First-principles data

1. As₂BIn₂P [Imm2, #44]: hybrid DFT (HSE06) (remark: doubtful: it includes the strain energy of another functional's geometry) formation energy 0.0 eV/atom
2. Hf₅In₂Nb [C2/m, #12], Sn_In, 1 in every 8 substituted: SevenNet-0 (machine-learned potential) substitution energy -0.2 eV
3. TaSi2 [P3112], Mo substituting for Si, 1 in 18: hybrid DFT (HSE06) density of states within about 0.4 eV of the Fermi level 0.278 states/eV per atom
4. C₅TaTi₅ [P1̄, #2], neutral Oᵢ, supercell of 33 atoms: DFT (r2SCAN) density of states within about 0.4 eV of the Fermi level 0.311 states/eV per atom
5. HgKSe, film with its surfaces parallel to the (001) planes, ~7 Å thick, indexed on the ordered crystal's axes, outermost K replaced by Tl: DFT (r2SCAN) calculated smallest direct gap 0.689 eV
6. Ir₂La₅O₁₂ [C2/m, #12], neutral V_O (site 1 of 4), 38-atom supercell, referenced to the pure elements: BLYP (remark: doubtful: it includes the strain energy of another functional's geometry) formation energy 3.1 eV
7. GeI₆Mn₂ [P3̄1m, #162]: LDA+U (remark: not the ground state) electron effective mass 1.44 m_e
8. KNaO₂Zn [C2/c, #15], (010) facet, 9.6 Å slab: r²SCAN+D4 calculated smallest direct gap 1.662 eV
9. AuCuMg₃PdY₃ [P3, #143], neutral Auᵢ, supercell of 27 atoms: rev-vdW-DF2 density of states within about 0.4 eV of the Fermi level 0.699 states/eV per atom
10. cubic spinel MgO₄V₂, Ru_Mg, 1 in every 4 substituted: DFT (PBEsol) (remark: not the ground state; doubtful) density of states within about 0.4 eV of the Fermi level 0.698 states/eV per atom, spin polarisation near the Fermi level 73.35 %, net spin moment of the cell 11.52 μB, largest spin moment on one atom 1.828 μB
11. Cd₂HgSeTe₂ [P3m1, #156], neutral V_Hg (site 1 of 2), 36-atom supercell, referenced to the pure elements: vdW-DF-cx (remark: doubtful: it includes the strain energy of another functional's geometry) formation energy 1.5 eV
12. Ga₄NP₃ [P3m1, #156], neutral P_N, supercell of 32 atoms: B1WC (remark: doubtful: the k-mesh, or the interpolation on it, may be too coarse) calculated widest gap near the Fermi level 0.362 eV, calculated gap between filled and empty levels 0.362 eV
13. Mn6In3GaAl2 [Cm]: DFT (r2SCAN) mean distance from Ga to its 12 nearest neighbours 2.835 Å, mean distance from In to its 12 nearest neighbours 2.868 Å
14. RuSiY [P4/nmm, #129], (100) facet, 10.4 Å slab: hybrid DFT (HSE06) (remark: doubtful: it includes the strain energy of another functional's geometry) surface energy 1.9 J/m2
15. Bi₅S₂SbTe₇ [Cm, #8], two-dimensional (2D) nanosheet, 1L: rVV10 hole mass (harmonic mean over directions) 0.519 m_e
16. Fr2MgH4 [I4/mmm], neutral H vacancy (6-fold site), 35-atom cell: r²SCAN+D3(BJ)-ATM net spin moment of the cell 1 μB, largest spin moment on one atom 0.019 μB